Computed values

r2SCAN+rVV10 gives monoclinic C16H17NO2S in P21, no. 4 an energy separation between the two highest valence bands of 0.00 eV.

r2SCAN predicts that Sr2H3I in P-3m1 has an energy separation between the two highest valence bands of 2.33 eV.

r2SCAN+U gives rhombohedral Y2MgNiO6 in R-3, no. 148 an energy separation between the two highest valence bands of 0.45 eV.

r2SCAN predicts that triclinic Zr2ON2 in P1, no. 1 has an energy separation between the two highest valence bands of 0.02 eV.